First-principles data

We ran DFT (r2SCAN) on the (011̄1) Pt₂In₃ surface (space group P3̄m1) (outermost layer In, subsurface Pt) and found that its tensile surface stress τ averaged over in-plane directions is 1.5 N/m.
When a neutral plutonium vacancy (V_Pu) in PuTcB₂ (space group Pnma) (Pu-rich) is calculated with DFT (r2SCAN), the E_form is 3.9 eV.